First-principles data

Crystal	Symmetry	Case	Method	Remark	Result
4H-carborundum	P63mc	complex of chlorine replacing carbon and a missing carbon atom, C(h)–C(h) pair, M = 1 μB (q = +2), M = 0 μB (q = +1), metastable at q = +2	HISS	this method missed its lab check	double donor level (2+/1+) above E_v 1.60 eV; double donor level (2+/1+) below E_c 2.08 eV
elemental silicon-I	-	complex of gold on a lattice site and tellurium on a lattice site, N↑ − N↓ equivalent to 2 μB at q = +1 and 1 μB at q = 0	HISS	the spin is unsure; this method missed its lab check	donor level (1+/0) above E_v 0.63 eV; donor level (1+/0) below E_c 0.79 eV
HfO2 (hafnium(IV) oxide)	Pca21	zirconium replacing hafnium	r²SCAN with HSE06 band edges	less sure for a partly filled d or f shell; the carriers may be the host's own; a charge may not be stable; the host's gap may be too narrow	transition level (0/4-) above E_v 5.48 eV; transition level (0/4-) below E_c 0.60 eV
alpha-trisilicon tetranitride	-	palladium replacing silicon, at the 6c position, 4 × N at ⟨d⟩ = 1.74 Å	G0W0@r²SCAN + r²SCAN relaxation energies	less sure for a partly filled d or f shell; an unsure finite-size correction; a charge may not be stable; the host's gap may be too narrow; not converged with the cell's size; not checked against measurements	transition level (3-/4-) above E_v 4.96 eV
alpha-diarsenic tritelluride	C2/m	magnesium interstitial defect	DFT-HSE06	a lower state may be missing; the guest may have taken a host atom's site; spin-orbit coupling matters here, and is left out; this method missed its lab check	transition level (2+/0) above E_v 0.68 eV; transition level (2+/0) below E_c 0.09 eV
rock salt magnesium monoxide	-	complex of boron replacing magnesium and nitrogen replacing oxygen, energetically preferred configuration in each charge state	DFT-r2SCAN	not checked against measurements	transition level (0/2-) above E_v 5.38 eV; pressure derivative of the (0/-2) level position above the valence-band maximum 39 meV/GPa; pressure coefficient of E_C − ε(0/-2) 22 meV/GPa
Y on N's site in free-standing monolayer h-BN	-	-	r²SCAN+rVV10 + spin-orbit coupling	such values missed their lab check	double donor level (2+/1+) above E_v -0.99 eV; ε(+2/+1) vs. vacuum -7.03 eV
beta-Ga2O3	C2/m	interstitial Cu	HSE06 + a hydrogenic model with r²SCAN's band mass	a lower state may be missing; less sure for a partly filled d or f shell; the host's gap may be too narrow; this method missed its lab check	donor level (1+/0) above E_v 4.19 eV; donor level (1+/0) below E_c 0.03 eV